Calculated properties

When Au₂Pb₃ (#194) is calculated with HSE (remark: without LO-TO splitting), the highest zone-center phonon frequency is 103 cm-1. We ran GGA-PBEsol on NdBiO2Te (P21/m) and found that its onset of strong absorption (10 per μm) is 1.946 eV, its reflectance at 589 nm is 32.40 %, its refractive index at 589 nm is 3.558, its extinction coefficient at 589 nm is 0.528, its refractive index at 193 nm is 1.669 and its extinction coefficient at 193 nm is 1.797. We ran rVV10 on HfVSn2S8 (P3m1) (spins ferromagnetic) and found that its net magnetic moment is 0.08 μB/atom. We ran PET-OMAD-S (machine-learned potential) on LiInC (#194) and found that its volume is 15.4 Å³/atom. When Ir₇Sn (#225) is calculated with HSE03, the computed band gap is 0.00 eV. When Mg2HfZrRh2Ga2 (P-4m2) (P-4m2 order with 33% unlike pairs) is calculated with r²SCAN, the density of states within about 0.4 eV of the Fermi level is 0.389 states/eV per atom. We ran HSE on RuNiAg₂Al₆ (#38) and found that its density of states within about 0.2 eV of the Fermi level is 0.272 states/eV per atom. When InYSe₂ (#15) is calculated with r²SCAN, the mean distance from the Y site to its 2 nearest neighbours is 3.026 Å. We ran SCAN+rVV10 on Hf₄Se₂TeS₅ (#8) and found that its formation energy is -1.61 eV/atom. When SrH₂ (#194) is calculated with GGA-PBEsol, the computed smallest direct gap is 2.681 eV. When Pd2B (I4/mcm) is calculated with PBEsol+SOC (remark: doubtful: it includes the strain energy of another functional's geometry), the formation energy is -0.14 eV/atom. When FeCo₁₅Ni₄ (#123) (at a pressure of 2.5 GPa) is calculated with GGA-PBEsol, the density of states within about 0.4 eV of the Fermi level is 1.111 states/eV per atom, the spin polarisation near the Fermi level is -58.00 % and the largest spin moment on one atom is 2.440 μB.